[r2SCAN+SOC] Sc3InGaN5 (Imm2) (remark: doubtful): conduction-band effective mass = 0.84 m_0
[DFT-LDA] PbSiS4 (I-4) (remark: doubtful: it relaxed to a cell whose proportions differ from the given one's by over 8%): conduction-band effective mass = 0.44 m_0
[r2SCAN meta-GGA] KNaYScTe4 (P2/m) (remark: doubtful): conduction-band effective mass = 0.66 m_0
[r2SCAN meta-GGA] CdZn3S3Se (P3m1): conduction-band effective mass = 0.17 m_0
[r2SCAN meta-GGA] Cs2Ga2As2O (C2/m): conduction-band effective mass = 0.30 m_0
[HSE06 hybrid DFT] Li2HgGeS2Te2 (Fmm2) (remark: doubtful): conduction-band effective mass = 0.23 m_0
[DFT-LDA] ScSi2NbO8 (I-4m2): conduction-band effective mass = 1.75 m_0
[DFT (PBEsol)] LiYRhP (F-43m): conduction-band effective mass = 0.37 m_0